Computed values

crystal & space group & system & functional & remark & result \\
\hline
luzonite Ga3AlAs4 & P-43m & Ti on Al's site, an ordered alloy & r2SCAN with HSE06 band edges & less sure for a partly filled d or f shell; this method missed its lab check & transition level above valence band (+1/0) 0.69 eV; transition level below conduction band (+1/0) 0.98 eV; transition level above valence band (0/-1) 1.31 eV; transition level below conduction band (0/-1) 0.36 eV \\
β-Si$_3$N$_4$ & P6$_3$/m & Li at the Si position & DD-RSH-CAM & the carriers may be the host's own; a charge may not be stable & transition level above valence band (+3/+1) 0.69 eV; transition level below conduction band (+3/+1) 6.19 eV; transition level above valence band (+1/0) 1.15 eV; transition level below conduction band (+1/0) 5.72 eV \\
sphalerite (ZnS) & - & Ti at the Zn position, spin state with total moment 1 μB for defect charge +1 and 2 μB for defect charge 0 & HISS & this method missed its lab check & transition level above valence band (+1/0) 1.94 eV; transition level below conduction band (+1/0) 1.99 eV \\
MgAl2O4 spinel & Fd-3m & Sn on Mg's site & DD-RSH-CAM & the host's gap may be too wide & transition level above valence band (+2/+1) 5.67 eV; transition level below conduction band (+2/+1) 3.57 eV; transition level above valence band (+1/0) 6.03 eV; transition level below conduction band (+1/0) 3.21 eV \\